We ran r²SCAN on the (10-11) surface of LuInO3 [R-3] (9.2 Å film) and found that its electron affinity is 3.09 eV.
When the (110) surface plane of Pd (palladium) [Fm-3m, cubic] (6.9 Å film) is calculated with LDA (VWN) (remark: doubtful: the average over energy may be far from the value at the Fermi level itself, and can even change the other way), the density of states within about 0.2 eV of the Fermi level is 2.247 states/eV per atom.
We ran LDA on SiC (silicon carbide) [P-6m2, hexagonal] and found that its calculated band gap is 1.48 eV. As measured, SiC (4H, P63mc) has a band gap of 3.26 eV (below 5 K).
When an As-on-Ge substitution in GeSi<sub>5</sub> [P-3m1, trigonal] (1 in 8) is calculated with LDA (remark: doubtful: it includes the strain energy of another functional's geometry), the substitution energy is 0.41 eV.